ordered HgSe$_{0.75}$S$_{0.25}$ in Amm2, #38, under 3 GPa / DFT (r2SCAN) / lowest q = 0 optical phonon frequency ν$_{opt}$ (minus sign if imaginary) -27.67 cm⁻¹
barium rhodium silicide (BaRh$_{2}$Si) in R$\bar{3}$m, #166 / hybrid DFT (HSE06) / ΔH$_{f}$ -0.74 eV atom⁻¹
barium magnesium phosphide (BaMg$_{5}$P$_{4}$) in P$\bar{3}$m1, #164, +0.75% strain applied along the [1$\bar{1}$00] axis / hybrid DFT (HSE06) / calculated lowest direct band-gap energy E$_{dir}$ 2.215 eV
gold indium silicide (Au$_{2}$InSi$_{3}$) in P$\bar{4}$m2, #115 / DFT (r2SCAN) / ΔH$_{f}$ 0.22 eV atom⁻¹